Computed values

When Li2Mg4GaAg in P4/mmm is calculated with LDA (remark: doubtful: it includes the strain energy of another functional's geometry), the ΔE_mix vs. Fm-3m LiMg2Ag and Fm-3m LiMg2Ga is -22.14 meV atom⁻¹.